First-principles data

| Compound | Symmetry | Case | Theory | Result |
|---|---|---|---|---|
| La3Au3Bi4 | I-43d | interstitial Au | DD-RSH-CAM | transition level above valence band (+1/0) 0.57 eV; transition level below conduction band (+1/0) 0.00 eV |
| chalcopyrite CuBSe2 | - | (110) face, outermost layer Se, subsurface CuB | r²SCAN | empty surface states below conduction bottom 0.63 eV; tensile surface stress averaged over directions 1.6 N/m |